According to r²SCAN+rVV10, the sodium cadmium neptunium selenide Na$_{3}$Cd$_{2}$NpSe$_{6}$ [C2/m, No. 12] has a principal EFG component V$_{zz}$ at the Cd site of 0.24 ×10²¹ V/m² and a Cd quadrupolar asymmetry parameter η$_{Q}$ of 0.40.
At the r²SCAN+rVV10 level, PtI$_{2}$Cl$_{2}$ [Cmmm, No. 65] shows a principal EFG component V$_{zz}$ at the I site of -100 ×10²¹ V/m², an I quadrupolar asymmetry parameter η$_{Q}$ of 0.13, an abs(C$_{Q}$) for I of 1667 MHz, a highest NQR transition frequency for I of 498 MHz, a principal EFG component V$_{zz}$ at the Cl site of 28.2 ×10²¹ V/m² and a Cl quadrupolar asymmetry parameter η$_{Q}$ of 0.09.